r²SCAN+rVV10 run on initially bare monoclinic ZrO2(-111), after adsorbing 3.0 HCl per nm², 1.33 nm² cell (remark: a rebuilt layer, which a real surface needn't reach) finished: number of broken back bonds in the cell = 2